Simulation summary

r²SCAN predicts that the (0 0 1) surface plane of B1 PbSe (d_slab = 18.6 Å) has a CBM depth below vacuum of 3.52 eV. Measurements on PbSe (Fm-3m) find an electron affinity of 4.2 eV.

HSE06@PBE predicts that the (11-20) surface plane of rhombohedral KYS2 (space group R-3m, rhombohedral) (d_slab = 6.1 Å) has a CBM depth below vacuum of 1.91 eV.